Computed values

Within r²SCAN, rhombohedral Sc₃RhO₆ (space group R3̄) is found to have a net spin moment of 0.00 Bohr magnetons per atom.
Within PBEsol, F on Si(111) at +2% strain (remark: counted from the hydrogen-terminated face) is found to have a surface stress increment of -0.342 N/m.
VFe (space group Pm-3m) was studied in r2SCAN+rVV10, where its E_f equals -0.06 eV per atom.
Within r2SCAN+rVV10, Li3NpO5 (space group C2/m) is found to have a net spin moment of 0.00 Bohr magnetons per atom.
Within the study of a defect (r2SCAN+rVV10, against HSE06's band edges), the point defect Hᵢ in tetragonal AgCuI₂ (space group I4̄2d) is found to have a mid-gap defect formation energy in the most favourable chemical-potential limit of 1.66 eV.
WS2 with 50% WSe2, doped with 10^19.6 cm⁻³ Nb, grown at 1050 °C with anion share 0.7 was studied in our DFT code (r2SCAN) (remark: in holes, at the solubility limit), where its log10 of the maximum achievable doping in cm⁻³ equals 20.93.
Within our DFT code (PBE), Al on 2-plane MgSe on GaAs(110) is found to have an electron injection barrier of 1.38 eV, a log10 of the mid-gap state density of 13.23 per eV and cm² and an ideal work of separation of 0.922 J m⁻².
Within r2SCAN+rVV10, orthorhombic dicalcium silicide(001) surface (space group Pnma) is found to have a specific surface energy of 0.84 J m⁻².
Within r²SCAN, rhombohedral CuAlGe (space group R3̄m) is found to have an atomic volume of 16.1 Å3/atom.
Within r²SCAN, HfPt2 (space group Pnma) is found to have a net spin moment of 0.00 Bohr magnetons per atom.
orthorhombic ZnBe₂S₃ (space group Imm2) was studied in r²SCAN, where its compression modulus equals 90 GPa.
tetragonal NdPt₃B (space group P4mm) was studied in r²SCAN, where its calculated density equals 14.99 g cm⁻³, its energy relative to competing phases equals -41 meV/atom and its density of states at the Fermi level equals 0.12 per eV per atom.
tetragonal ThCu₂Sn₂(112) surface (space group P4/nmm) was studied in RPBE, where its final-state energy E_FS for CH₄ dissociation (adjacent fragments, RPBE) equals 0.30 eV.
tetragonal ScFe₂Si₂(001) surface (space group I4/mmm) was studied in r²SCAN (remark: on (001), with the saddle 0.39 eV below the gas), where its NH₃ dissociation barrier starting from the gas-phase molecule at the r2SCAN level equals 0.00 eV.
cubic LiTl₃Cl₆(110) surface (space group Fm3̄m) was studied in HSE06, with the vacuum from r2SCAN+rVV10, where its ionisation energy calculated with HSE06 equals 8.33 eV and its E_vac − E_C (HSE06) equals 5.37 eV.
Within r²SCAN, Al2O3: α-Al2O3 with 1 C, 1 Mg and 2 H added, and 2 Al removed, in charge state +2, structure 6c7ba2 is found to have an energy referenced to the starting point of -0.33 eV.
rhombohedral CsTi₂S₄ (space group R3̄m) was studied in PBE, where its calculated density equals 3.35 g cm⁻³, its energy relative to competing phases equals -34 meV/atom, its cohesion energy equals 4.80 eV per atom and its density of states at the Fermi level equals 0.50 per eV per atom.
tetragonal La₂ThTe₃(001) surface (space group I4/mmm) was studied in r2SCAN+rVV10, where its E_vac − E_F equals 3.13 eV.
Ti2Sb (space group I4/mmm) was studied in r²SCAN, where its calculated density equals 6.37 g cm⁻³, its energy relative to competing phases equals -24 meV/atom, its cohesion energy equals 4.52 eV per atom and its density of states at the Fermi level equals 0.70 per eV per atom.
Within r2SCAN+rVV10, NbRhSn (space group F-43m) is found to have an E_f of -0.58 eV per atom.
NaLiS (space group P4/nmm) was studied in HSE06, where its net spin moment equals 0.00 Bohr magnetons per atom.
Within r²SCAN, monoclinic LuAlB₂O₆ (space group C2/c) is found to have a calculated density of 6.28 g cm⁻³, an energy relative to competing phases of 32 meV/atom and a cohesion energy of 6.86 eV per atom.
Within PBEsol against the same mixture, orthorhombic Sr₃PO₄N (space group Fmm2) (compare: mixture) is found to have a PBEsol energy relative to the mixture of competing phases of 25 meV/atom.
Within VASP (PBE+U), the C–Si complex in Al₁₈Ga₁₈N₃₆ is found to have a defect level (VBM = 0) of 0.5826 eV, an energy barrier for hole capture of 0.00832 eV, a deep-level transient spectroscopy (DLTS) peak temperature of 282 K and an electron radiative capture coefficient of 2.55 10⁻¹³ cm³/s.
Within r2SCAN+U, cubic Sr₂CoVO₆ (space group Fm3̄m) is found to have a net spin moment of 0.00 Bohr magnetons per atom.
Within VASP (PBEsol with hybrid band edges), WS₂:Nb (N_Nb = 10^20.7 cm⁻³, T_growth = 1100 °C, anion share = 0.8) is found to have a base-10 logarithm of the hole concentration per cm³ of 20.70, a log₁₀ solid solubility (cm⁻³) of 20.50 and a supersaturation Δμ of 0.140 eV.
orthorhombic NdMgSn(210) surface (space group Pnma) was studied in RPBE, where its adsorption energy of atomic hydrogen at the GGA-RPBE level equals -0.40 eV, its adsorption energy of CH₃ calculated with the RPBE functional equals 0.65 eV and its E_ads(H) − E_ads(CH₃) (RPBE) equals -1.05 eV.
orthorhombic TlBaOBr(112) surface (space group Pmmn) was studied in rev-vdW-DF2 (remark: perhaps lowered by a distortion), where its specific surface energy equals 0.16 J m⁻².
Within VASP (PBEsol), GaP, doped with 10^17.75 cm⁻³ C, grown at 1000 °C with anion share 0 and 10^−2 bar of hydrogen, annealed at 500 °C (remark: in holes, at the solubility limit) is found to have a log10 of the maximum achievable doping in cm⁻³ of 16.60.
Ir(111) with a lattice strain of +0.4% was studied in RPBE with the computational hydrogen electrode, where its overpotential for the oxygen reduction reaction equals 0.846 V and its hydrogen evolution overpotential equals 0.11 V.
Within VASP (PBEsol), ZnO:Li (N_Li = 10^20 cm⁻³, T_growth = 1300 °C, anion share = 1) is found to have a Fermi energy at room temperature of 0.0654 eV, a log₁₀ solid solubility (cm⁻³) of 21.48 and a supersaturation Δμ of -0.877 eV.
Within r2SCAN+rVV10, K2ThS3 (space group C2/m) is found to have a net spin moment of 0.00 Bohr magnetons per atom.